Simulation summary

Calculations on the (11-20) facet of WC-type NNb (5.8 Å thick layer) with rev-vdW-DF2 (remark: doubtful: it includes the strain energy of another functional's geometry) yield a surface energy of 3.28 J/m². In experiments on GaP (zinc-blende, F-43m), the surface energy is 1.9 J/m² ((110) face). Calculations on the (11-20) facet of wurtzite GaP (P63mc) (9.6 Å thick layer) with PBE+D3(BJ) (remark: doubtful: it includes the strain energy of another functional's geometry) yield a surface energy of 0.93 J/m². With r2SCAN, we obtain for the (110) facet of Cu3Ni (Pmmm) (8.3 Å thick layer) (remark: doubtful: it includes the strain energy of another functional's geometry) a surface energy of 1.71 J/m². Calculations on the (010) surface of alpha-PbO2-type GeO2 (Pbcn) (5.4 Å film) with rigid-ion Morse (force field) yield a surface energy of 1.32 J/m². With PBE, we obtain for the (100) facet of O6Sr2TiZr (I4/m) (8.5 Å thick layer) a surface energy of 0.97 J/m². Calculations on the (010) surface of Pt2GeSi (Pmc21) (12.2 Å film) with PBE yield a surface energy of 1.60 J/m². With PBEsol, we obtain for the (010) surface of In3Sn (Cm) (11.0 Å film) a surface energy of 0.33 J/m². Calculations on the (010) facet of NaS4ScY2 (C2/m) (5.8 Å thick layer) with r2SCAN (remark: doubtful: it includes the strain energy of another functional's geometry) yield a surface energy of 1.07 J/m². Calculations on the (100) surface of NbV (Cmmm) (9.6 Å film) with rVV10 (remark: doubtful: it includes the strain energy of another functional's geometry) yield a surface energy of 2.52 J/m². With PET-OMAD-S (machine-learned potential), we obtain for the (100) facet of Cu2LaSi2 (I4/mmm) (8.2 Å thick layer) a surface energy of 1.34 J/m². Calculations on the (100) facet of AsNbP (C2/m) (16.1 Å thick layer) with PW91 (remark: doubtful: it includes the strain energy of another functional's geometry) yield a surface energy of 1.46 J/m². Calculations on the (110) facet of cristobalite-like GeSe2 (I-42d) (14.3 Å thick layer) with PBEsol yield a surface energy of 0.52 J/m². With PBEsol, we obtain for the (110) facet of CoNiSiSn (P4mm) (4.5 Å thick layer) (remark: doubtful: it includes the strain energy of another functional's geometry) a surface energy of 0.98 J/m². Calculations on the (100) surface of Al3PAs2 (I-4m2) (5.9 Å film) with PBE+D3 (remark: doubtful: it includes the strain energy of another functional's geometry) yield a surface energy of 0.99 J/m². In experiments on O2Zr (monoclinic, P21/c), the mean surface energy is 3.4 J/m² (surface enthalpy, anhydrous surface, averaged over facets, calorimetry on nanoparticles). Calculations on the (100) facet of O2Zr (Pca21) (5.2 Å thick layer) with PBE (remark: doubtful: it includes the strain energy of another functional's geometry) yield a surface energy of 0.99 J/m². With WC, we obtain for the (001) facet of MoSi6W2 (C222) (13.3 Å thick layer) (remark: doubtful: it includes the strain energy of another functional's geometry) a surface energy of 2.18 J/m². Calculations on the (110) facet of zinc-blende InN (5.3 Å thick layer) with PBE yield a surface energy of 1.30 J/m². Calculations on the (11-20) surface of CdHgTe2 (P3m1) (9.2 Å film) with PBEsol yield a surface energy of 0.19 J/m². Calculations on the (0001) facet of GaInO3 (R-3) (19.1 Å thick layer) with PBEsol (remark: doubtful: it includes the strain energy of another functional's geometry) yield a surface energy of 1.22 J/m². With PBE, we obtain for the (010) facet of beta-NOTa (P21/c) (7.6 Å thick layer) a surface energy of 2.94 J/m². With PBE, we obtain for the (001) facet of wolframite-type NiO4W (7.4 Å thick layer) a surface energy of 1.17 J/m². With PET-MAD-S 1.6 (machine-learned potential), we obtain for the (111) facet of Ir (8.9 Å thick layer) a surface energy of 2.46 J/m². With RPBE, we obtain for the (010) facet of CNZr2 (C2/m) (8.2 Å thick layer) (remark: doubtful: it includes the strain energy of another functional's geometry) a surface energy of 2.85 J/m². Calculations on the (11-20) facet of CuInSSe (P3m1) (6.0 Å thick layer) with PBE (remark: doubtful: it includes the strain energy of another functional's geometry) yield a surface energy of 0.24 J/m². With LDA, we obtain for the (10-11) facet of Cu4Pt (R-3m) (4.5 Å thick layer) a surface energy of 2.09 J/m². Calculations on the (111) facet of Cu3Au-type NaPb3 (11.2 Å thick layer) with PET-OMAD-S (machine-learned potential) yield a surface energy of 0.27 J/m². Calculations on the (11-20) facet of AlGa4P5 (R3m) (5.8 Å thick layer) with PBEsol yield a surface energy of 0.96 J/m². With PBE, we obtain for the (110) facet of fluorite-type Al2Cu (12.2 Å thick layer) (remark: doubtful: it includes the strain energy of another functional's geometry) a surface energy of 1.25 J/m². With r2SCAN, we obtain for the (010) facet of Al2Mo (Cmmm) (6.1 Å thick layer) (remark: doubtful: it includes the strain energy of another functional's geometry) a surface energy of 1.98 J/m². With PBEsol, we obtain for the (010) facet of HfTi (Cm) (6.1 Å thick layer) a surface energy of 2.01 J/m². Calculations on the (11-20) facet of MoRu (P-6m2) (5.5 Å thick layer) with PBE (remark: doubtful: it includes the strain energy of another functional's geometry) yield a surface energy of 2.68 J/m². Calculations on the (100) facet of Ge2Si2TiV (C2) (8.3 Å thick layer) with PBEsol yield a surface energy of 1.80 J/m².